| Crystal | Symmetry | Case | Method | Theoretical energy gap [eV] |
|---|---|---|---|---|
| Mg0.25Cd0.75Se | P6_3mc | random substitutional alloy | DFT-HSE06 | 2.0 |
| Y1.25Gd0.75Ti2O7 | Fd-3m | random substitutional alloy | DFT-HSE06 | 4.5 |
| CaTi0.375V0.625O3 | Pnma | random substitutional alloy | DFT-HSE06 | 1.8 |
| WSe1.767Te0.233 | P6_3/mmc | random substitutional alloy | DFT-HSE06 | 1.5 |
| ZnV2O4 | I4_1/a | - | r2SCAN+U | 1.4 |
| SnTe0.1S0.9 | Pnma | random substitutional alloy | DFT-HSE06 | 1.1 |
| GdLaSn2O7 | Fd-3m | random substitutional alloy | DFT-HSE06 | 4.5 |
| Ni0.75Mg0.25PdF6 | R-3 | random alloy | DFT-HSE06 | 3.4 |